{"formula": "six-coordinate site of α-AlF3(01-12)", "case": "reaction Al* + F* + HNMe2(g) → Al(NMe2)* + HF(g) at a top Al atom (originally bonded to 6 F), cell area 1.92 nm²", "xc": "HSE06-D3(BJ)//r²SCAN+rVV10", "remark": "not checked against measurements", "energy change on ligand uptake [eV]": 1.13}
{"formula": "β-ZrF4(100) with one additional formula unit of ZrF4", "case": "reaction Zr(OCH3)* + F* + Si(CH3)3(OCH3)(g) → Zr(OCH3)2* + SiF(CH3)3(g) at the added Zr atom (originally bonded to 6 F), cell area 1.54 nm²", "xc": "ωB97M-V//r²SCAN+rVV10", "remark": "not checked against measurements; a state may be metastable", "energy change on ligand uptake [eV]": -0.41}